r²SCAN+rVV10 predicts that PaOSCl in R3m has an effective hole mass parallel to the ab plane of 3.7 mₑ and a mh* (∥ c) of 2.4 mₑ.
r²SCAN+rVV10 predicts that Ca2PoI2 in P-3m1, no. 164 has an effective hole mass parallel to the ab plane of 0.64 mₑ and a mh* (∥ c) of 28 mₑ.
r²SCAN gives CaBe2N2 in I4/mcm an effective hole mass parallel to the ab plane of 1.8 mₑ and a mh* (∥ c) of 8.0 mₑ.
r²SCAN predicts that Li3PuS3 in R-3, no. 148 has an effective hole mass parallel to the ab plane of 14 mₑ.